Relaxed structures from a DFT study of the In vacancy at the In core of the perfect 60° dislocation in InP (F-43m)

They can include metastable forms and reference structures, such as a clean host or a free molecule. Learned potentials proposed many of the starting structures, and made any amorphous part.

The defect in the dipole's cell (In287P288, charge -1), relaxed in r2SCAN:
575
Lattice="19.6787 -20.5315 -0.9592 23.5939 20.5315 0.4259 0 0 16.707" pbc="T T T"
P 25.855 -0.414 -0.276
P 23.945 -3.821 -0.057
In 19.054 -2.963 -0.063
In 28.241 0.485 -0.145
P 16.711 -3.87 0.04
In 26.357 -2.942 -0.034
P 21.715 -7.238 0.125
P 29.08 -7.177 0.142
In 24.122 -6.38 0.095
P 31.534 -3.564 0.124
P 21.502 -17.525 0.208
In 23.963 -16.648 0.201
P 24.129 -14.081 0.222
In 26.577 -13.245 0.229
P 26.636 -10.659 0.193
In 21.776 -9.799 0.2
In 29.07 -9.786 0.22
In 16.903 -6.409 0.206
In 31.499 -6.202 0.204
P 11.414 -0.621 0.237
In 16.789 -16.669 0.269
P 16.94 -14.115 0.332
In 19.337 -13.229 0.26
P 19.376 -10.672 0.259
In 14.61 -9.843 0.393
P 14.547 -7.312 0.406
In 34.121 -2.921 0.414
P 12.233 -10.715 0.527
In 12.057 -3.075 0.453
In 9.82 -6.609 0.639
P 42.113 -0.456 0.583
P 34.926 -0.415 0.643
In 37.441 0.455 0.603
P 7.405 -7.325 0.763
P 9.798 -4.12 0.799
P 37.975 2.973 0.764
In 33.291 4.037 0.823
In 5.347 -2.926 0.928
P 31.124 2.818 0.943
In 35.826 7.296 0.873
P 33.417 6.55 0.98
P 6.027 -0.439 1.138
In 1.298 0.474 1.103
In 31.009 10.688 1.103
In 8.562 0.394 1.162
P 9.206 2.908 1.193
In 28.667 7.348 1.19
P 28.614 9.877 1.212
In 11.791 3.616 1.281
P 11.768 6.264 1.258
P 26.312 6.424 1.304
In 14.184 7.219 1.324
P 14.201 9.835 1.261
P 21.481 9.819 1.342
In 16.638 10.682 1.327
In 23.882 10.695 1.306
P 16.715 13.268 1.327
P 23.944 13.255 1.342
In 26.339 14.154 1.294
In 26.476 3.87 1.354
P 19.113 6.397 1.387
In 21.521 7.255 1.372
In 19.162 14.101 1.366
P 19.385 16.666 1.433
P 26.535 16.706 1.39
In 21.844 17.552 1.435
P 14.923 -0.545 1.474
P 16.857 2.964 1.45
P 24.12 2.967 1.483
In 19.268 3.83 1.482
In 17.268 0.412 1.64
P 22.18 -0.446 1.742
In 24.556 0.432 1.748
P 29.825 -0.139 1.827
P 20.285 -3.836 2.045
In 22.671 -2.973 2.007
P 27.7 -3.756 2.072
In 15.498 -2.997 2.11
In 30.093 -2.669 2.116
P 25.38 -7.221 2.193
In 20.487 -6.386 2.206
In 27.801 -6.329 2.21
P 17.917 -17.563 2.346
In 20.34 -16.65 2.301
P 20.514 -14.091 2.342
In 22.933 -13.218 2.311
P 22.988 -10.653 2.289
P 30.27 -10.713 2.32
In 25.41 -9.795 2.273
P 18.107 -7.265 2.294
P 32.718 -7.152 2.31
In 15.789 -13.226 2.429
In 18.182 -9.812 2.35
P 15.799 -10.688 2.47
In 13.353 -6.476 2.507
In 35.187 -6.378 2.452
P 13.217 -3.954 2.518
P 35.364 -3.795 2.5
In 11.033 -9.915 2.631
In 37.88 -2.987 2.562
P 11.007 -7.404 2.707
P 38.517 -0.472 2.696
In 40.982 0.441 2.675
In 34.317 0.812 2.736
In 6.279 -6.436 2.869
In 8.767 -3.169 2.916
In 36.9 3.941 2.853
P 6.365 -3.9 2.997
P 34.453 3.276 2.963
In 29.999 3.851 2.982
P 36.991 6.463 2.954
In 32.22 7.347 3.08
P 2.43 -0.421 3.186
In 4.903 0.471 3.221
P 5.468 3.002 3.247
P 29.878 6.415 3.206
P 32.207 9.867 3.168
P 9.516 -0.726 3.28
In 7.981 3.806 3.277
P 8.097 6.392 3.282
In 10.563 7.199 3.333
In 27.442 10.729 3.307
In 12.997 10.758 3.334
In 13.556 0.265 3.438
P 13.135 2.849 3.393
P 27.669 2.98 3.434
P 15.448 6.378 3.43
In 25.118 7.277 3.392
P 17.855 9.819 3.421
P 25.064 9.833 3.387
In 20.277 10.671 3.431
P 20.356 13.239 3.45
P 27.475 13.268 3.371
In 22.773 14.117 3.439
In 15.554 3.789 3.507
P 22.734 6.402 3.465
In 17.872 7.241 3.466
P 22.997 16.676 3.514
In 25.42 17.594 3.49
P 20.521 2.976 3.59
In 22.907 3.844 3.551
In 28.206 0.451 3.661
P 18.549 -0.445 3.773
In 20.927 0.433 3.791
P 25.832 -0.442 3.851
P 23.938 -3.831 4.121
In 19.054 -2.963 4.113
In 26.352 -2.963 4.117
P 16.71 -3.869 4.217
P 21.711 -7.244 4.301
P 29.083 -7.174 4.314
In 24.118 -6.389 4.268
P 31.548 -3.557 4.26
P 21.502 -17.526 4.382
In 16.774 -16.672 4.434
In 23.963 -16.648 4.377
P 24.13 -14.08 4.398
In 19.332 -13.232 4.435
In 26.577 -13.244 4.405
P 19.372 -10.675 4.435
P 26.637 -10.658 4.368
In 21.772 -9.803 4.375
In 29.072 -9.784 4.393
In 16.904 -6.408 4.382
In 31.505 -6.196 4.37
P 11.412 -0.626 4.411
P 16.934 -14.118 4.507
In 14.614 -9.838 4.57
P 14.547 -7.309 4.583
In 12.056 -3.079 4.629
In 34.132 -2.899 4.571
P 12.236 -10.703 4.706
In 9.818 -6.615 4.813
P 42.117 -0.458 4.751
In 37.419 0.451 4.796
P 7.404 -7.335 4.936
P 34.885 -0.385 4.851
P 37.957 2.971 4.927
P 9.796 -4.125 4.974
In 5.348 -2.926 5.105
In 35.838 7.312 5.063
P 31.054 3.18 5.224
In 33.39 4.079 5.158
P 33.424 6.585 5.166
P 6.028 -0.439 5.314
In 8.564 0.393 5.338
In 1.299 0.474 5.276
In 28.683 7.297 5.291
In 31.008 10.678 5.269
P 9.206 2.907 5.37
P 11.768 6.264 5.435
P 14.201 9.835 5.438
P 28.622 9.837 5.361
In 11.792 3.617 5.458
In 26.48 3.86 5.502
P 26.318 6.412 5.471
In 14.185 7.219 5.501
In 21.521 7.254 5.549
P 21.481 9.819 5.519
In 16.638 10.682 5.503
In 23.881 10.694 5.48
P 16.715 13.268 5.502
P 23.944 13.254 5.519
In 19.162 14.1 5.54
In 26.338 14.156 5.471
P 16.858 2.964 5.628
P 24.124 2.967 5.65
P 19.113 6.397 5.564
P 19.385 16.665 5.603
P 26.534 16.707 5.567
In 21.844 17.551 5.609
P 14.922 -0.544 5.651
In 19.269 3.83 5.658
In 17.267 0.413 5.818
P 22.187 -0.446 5.91
P 29.305 -0.426 5.931
In 24.565 0.435 5.889
P 20.285 -3.835 6.222
P 27.682 -3.792 6.249
In 22.67 -2.974 6.182
In 31.369 0.891 6.244
In 15.499 -2.995 6.287
In 30.129 -2.873 6.309
In 25.408 -9.805 6.449
P 25.371 -7.233 6.37
In 20.487 -6.386 6.382
In 27.794 -6.363 6.387
P 17.911 -17.56 6.512
In 20.336 -16.651 6.472
P 20.512 -14.093 6.517
In 22.931 -13.222 6.486
P 22.985 -10.657 6.465
P 30.271 -10.712 6.495
In 18.184 -9.81 6.527
P 18.108 -7.263 6.471
P 32.72 -7.149 6.483
In 15.795 -13.222 6.609
P 15.802 -10.684 6.647
In 35.188 -6.37 6.624
In 13.357 -6.47 6.685
P 13.218 -3.949 6.696
P 35.368 -3.786 6.663
In 37.885 -2.99 6.735
In 11.041 -9.901 6.812
In 40.99 0.442 6.841
P 11.01 -7.393 6.885
P 38.531 -0.478 6.859
In 6.279 -6.44 7.042
In 33.985 0.71 7.036
In 36.935 3.938 7.046
In 8.768 -3.17 7.091
P 37.003 6.463 7.135
P 6.366 -3.903 7.172
P 34.548 3.179 7.19
In 29.9 4.054 7.329
In 32.247 7.383 7.277
P 32.211 9.896 7.349
P 2.429 -0.419 7.361
In 4.902 0.472 7.396
P 5.468 3.002 7.422
P 29.859 6.563 7.411
P 9.518 -0.726 7.457
In 7.982 3.807 7.453
P 8.098 6.392 7.457
In 10.564 7.2 7.509
In 27.45 10.708 7.461
In 12.998 10.76 7.51
P 27.478 13.253 7.538
In 13.558 0.268 7.617
P 13.136 2.851 7.57
P 27.637 3.008 7.634
P 15.448 6.378 7.607
P 22.739 6.4 7.638
In 17.873 7.241 7.643
In 25.124 7.274 7.562
P 17.856 9.819 7.597
P 25.067 9.828 7.559
In 20.277 10.673 7.608
P 20.354 13.241 7.626
In 22.772 14.118 7.615
In 15.556 3.79 7.684
In 22.912 3.842 7.725
P 22.996 16.677 7.69
In 25.419 17.596 7.666
P 20.525 2.976 7.764
P 18.554 -0.444 7.948
P 25.757 -0.464 8.039
In 20.934 0.433 7.964
In 28.078 0.498 7.978
P 23.935 -3.836 8.297
In 19.055 -2.962 8.29
In 26.35 -2.98 8.302
In 24.116 -6.395 8.446
P 16.711 -3.867 8.394
P 26.637 -10.66 8.546
P 21.709 -7.245 8.478
P 29.085 -7.179 8.494
P 31.572 -3.562 8.464
P 21.502 -17.525 8.555
In 16.797 -16.67 8.618
In 23.962 -16.648 8.552
P 24.129 -14.081 8.574
In 19.337 -13.23 8.612
In 26.577 -13.246 8.581
P 19.374 -10.674 8.611
In 21.774 -9.804 8.552
In 29.073 -9.79 8.572
In 16.905 -6.405 8.559
In 31.513 -6.213 8.553
P 11.413 -0.621 8.591
P 16.942 -14.116 8.685
In 14.617 -9.836 8.748
P 14.549 -7.306 8.76
In 12.056 -3.074 8.806
In 34.188 -2.887 8.76
P 12.239 -10.7 8.884
P 42.115 -0.455 8.925
In 9.82 -6.608 8.992
P 34.999 -0.411 9.036
In 37.455 0.448 8.965
P 7.405 -7.323 9.115
P 37.993 2.967 9.114
P 9.797 -4.12 9.152
In 35.846 7.315 9.241
In 5.347 -2.927 9.278
In 33.428 4.08 9.299
P 31.071 3.205 9.421
P 33.431 6.587 9.351
P 6.027 -0.439 9.489
In 8.563 0.393 9.514
In 1.299 0.474 9.451
P 9.206 2.908 9.546
In 28.656 7.356 9.517
In 31.01 10.691 9.454
In 11.792 3.618 9.635
P 11.768 6.265 9.611
P 14.201 9.836 9.614
P 28.613 9.882 9.552
In 26.341 14.151 9.638
In 26.454 3.875 9.723
P 19.116 6.397 9.74
P 26.309 6.423 9.657
In 14.185 7.22 9.678
In 21.524 7.254 9.725
P 21.483 9.819 9.694
In 16.638 10.684 9.678
In 23.885 10.692 9.655
P 16.715 13.271 9.675
P 23.945 13.253 9.694
In 19.162 14.102 9.717
P 26.535 16.704 9.74
P 14.928 -0.54 9.829
P 16.863 2.966 9.805
P 24.109 2.965 9.836
In 19.275 3.83 9.837
P 19.386 16.668 9.78
In 21.845 17.554 9.785
In 17.275 0.415 9.996
P 22.172 -0.451 10.097
P 29.311 -0.402 10.127
In 24.541 0.434 10.101
P 20.284 -3.836 10.399
P 27.679 -3.79 10.433
In 22.67 -2.977 10.362
In 31.414 0.881 10.373
P 25.372 -7.231 10.548
In 15.5 -2.992 10.464
In 30.119 -2.872 10.489
P 22.987 -10.655 10.642
In 25.41 -9.804 10.627
P 18.108 -7.263 10.648
In 20.487 -6.387 10.56
In 27.795 -6.364 10.566
P 17.931 -17.561 10.693
In 20.349 -16.649 10.652
P 20.518 -14.09 10.694
In 22.935 -13.22 10.664
P 30.271 -10.714 10.675
In 18.186 -9.809 10.705
P 32.722 -7.154 10.667
In 15.799 -13.222 10.785
P 15.805 -10.684 10.824
In 35.193 -6.381 10.806
In 13.358 -6.466 10.862
P 13.219 -3.945 10.873
P 35.382 -3.803 10.856
In 37.894 -2.985 10.917
In 11.043 -9.897 10.99
P 38.555 -0.477 11.043
In 41.002 0.442 11.026
P 11.012 -7.389 11.062
In 6.278 -6.432 11.221
In 34.034 0.69 11.162
In 36.937 3.933 11.217
P 6.365 -3.897 11.35
In 8.767 -3.167 11.269
P 37.008 6.46 11.311
P 34.551 3.172 11.351
P 2.427 -0.42 11.538
In 29.911 4.054 11.545
In 32.249 7.384 11.46
P 32.213 9.899 11.527
P 9.517 -0.724 11.633
In 4.901 0.471 11.573
P 5.465 3.002 11.6
In 7.98 3.805 11.63
P 8.097 6.391 11.635
P 29.86 6.567 11.594
P 13.137 2.852 11.746
In 10.563 7.197 11.687
P 25.064 9.833 11.739
In 27.439 10.735 11.653
In 12.999 10.755 11.689
P 27.474 13.273 11.719
In 13.558 0.269 11.791
P 27.642 3.014 11.824
P 15.45 6.379 11.782
P 22.735 6.401 11.819
In 17.874 7.243 11.818
In 25.117 7.278 11.753
P 17.856 9.822 11.772
In 20.279 10.674 11.783
P 20.355 13.242 11.803
In 22.774 14.12 11.79
In 25.42 17.593 11.841
P 20.527 2.977 11.947
In 15.557 3.791 11.86
In 22.914 3.843 11.921
P 22.995 16.679 11.867
P 18.558 -0.441 12.13
P 25.778 -0.453 12.228
In 20.939 0.435 12.158
In 28.106 0.513 12.212
P 23.938 -3.831 12.476
In 19.056 -2.96 12.468
In 26.353 -2.971 12.493
In 24.118 -6.39 12.625
P 16.713 -3.866 12.57
P 31.568 -3.558 12.636
P 21.503 -17.525 12.738
In 23.963 -16.648 12.732
P 26.637 -10.659 12.724
In 21.775 -9.801 12.73
P 21.711 -7.242 12.655
P 29.085 -7.177 12.674
In 16.907 -6.404 12.736
In 31.511 -6.209 12.733
In 16.803 -16.669 12.79
P 24.13 -14.08 12.752
In 19.34 -13.228 12.789
In 26.578 -13.245 12.76
P 19.376 -10.672 12.789
In 29.073 -9.788 12.751
P 11.413 -0.619 12.766
P 16.946 -14.115 12.862
In 14.619 -9.834 12.923
P 14.55 -7.304 12.936
In 34.183 -2.886 12.934
In 12.056 -3.072 12.983
P 12.242 -10.699 13.06
P 42.117 -0.455 13.114
In 37.451 0.447 13.134
In 9.82 -6.606 13.169
P 34.992 -0.412 13.203
P 7.405 -7.318 13.291
P 9.797 -4.118 13.329
P 38.004 2.965 13.285
In 35.844 7.315 13.412
In 5.348 -2.925 13.458
In 33.424 4.066 13.46
P 33.435 6.58 13.528
In 1.3 0.474 13.633
P 31.064 3.234 13.633
In 31.008 10.696 13.63
P 6.028 -0.438 13.667
In 8.566 0.394 13.692
P 9.206 2.908 13.723
In 28.651 7.362 13.697
P 28.611 9.889 13.728
In 11.792 3.617 13.811
P 11.768 6.265 13.789
P 26.31 6.421 13.838
P 14.202 9.835 13.792
In 23.882 10.697 13.834
In 26.339 14.156 13.824
In 26.487 3.871 13.94
P 19.114 6.399 13.917
In 14.185 7.219 13.855
In 21.522 7.256 13.905
P 21.482 9.821 13.872
In 16.639 10.682 13.857
P 16.716 13.268 13.86
P 23.944 13.257 13.872
In 19.163 14.102 13.896
P 26.534 16.708 13.92
P 14.924 -0.542 14.004
P 16.859 2.966 13.981
P 24.13 2.971 14.022
In 19.27 3.832 14.014
P 19.385 16.667 13.965
In 21.845 17.554 13.966
In 17.269 0.414 14.172
P 22.203 -0.437 14.282
In 24.586 0.444 14.31
P 29.314 -0.38 14.36
In 22.673 -2.967 14.541
P 20.288 -3.831 14.575
P 27.688 -3.776 14.614
In 15.501 -2.993 14.641
P 25.374 -7.227 14.725
In 20.49 -6.382 14.738
In 27.795 -6.35 14.744
In 30.131 -2.841 14.67
In 31.365 0.961 14.735
In 20.341 -16.65 14.833
In 22.934 -13.219 14.841
P 22.987 -10.653 14.82
In 25.41 -9.8 14.805
P 18.111 -7.259 14.825
P 32.718 -7.151 14.846
P 17.919 -17.559 14.878
P 20.516 -14.091 14.873
P 30.271 -10.713 14.852
In 18.188 -9.806 14.882
In 15.802 -13.217 14.96
P 15.806 -10.68 15
In 13.36 -6.466 15.038
In 35.187 -6.375 14.985
P 13.22 -3.946 15.049
P 35.366 -3.793 15.042
In 37.882 -2.99 15.098
In 11.046 -9.896 15.164
P 11.014 -7.388 15.239
P 38.533 -0.478 15.225
In 40.992 0.443 15.208
In 34.011 0.717 15.295
In 6.279 -6.435 15.4
In 8.768 -3.167 15.447
In 36.952 3.946 15.379
P 6.365 -3.899 15.528
P 34.582 3.177 15.506
P 37.013 6.468 15.482
In 32.244 7.397 15.628
P 2.429 -0.419 15.719
P 32.217 9.91 15.701
P 9.517 -0.724 15.813
In 4.902 0.472 15.752
P 5.468 3.002 15.778
In 7.981 3.806 15.807
In 29.969 4.095 15.815
P 8.097 6.392 15.813
P 29.855 6.602 15.775
In 27.444 10.724 15.839
P 13.135 2.85 15.923
In 10.564 7.199 15.864
In 25.12 7.283 15.93
P 25.063 9.837 15.917
In 12.998 10.759 15.865
P 27.476 13.266 15.9
In 13.558 0.267 15.969
P 27.695 2.992 16.009
In 15.554 3.79 16.037
P 15.448 6.378 15.96
P 22.736 6.402 15.995
In 17.873 7.241 15.996
P 17.856 9.819 15.951
In 20.278 10.673 15.962
P 20.355 13.241 15.981
In 22.773 14.119 15.969
P 22.997 16.678 16.046
In 25.419 17.596 16.021
P 20.522 2.977 16.121
In 22.91 3.843 16.093
P 18.552 -0.444 16.303
In 20.931 0.435 16.326
